formula & space group & theory & remark & top zone-centre optical mode [cm^-1] \\
\hline
Mg4Pd3Au & R-3m & EAM (force field) & without LO-TO splitting & 289 \\
BaMgAu$_{2}$Zn intermetallic & I$\bar{4}$m2, #119 & PET-OMAD-S (machine-learned potential) & without LO-TO splitting & 238 \\
Pd$_{5}$Cu$_{4}$ intermetallic & I4/mmm, #139 & PBEsol & without LO-TO splitting & 226 \\
Ta$_{5}$W$_{4}$ intermetallic & I4/mmm, #139 & EAM (force field) & without LO-TO splitting & 179 \\
YPt2GaGe & P4/nmm & PBEsol & without LO-TO splitting & 271 \\
Cu$_{3}$GeO$_{4}$ & Pmn2$_{1}$, #31 & PBEsol & without LO-TO splitting & 714 \\
RbPdF6 & R-3m & PET-MAD-S 1.6 (machine-learned potential) & without LO-TO splitting & 618 \\
Rb3Cd2Cl7 & I4/mmm & SevenNet-l3i5 (machine-learned potential) & without LO-TO splitting & 220 \\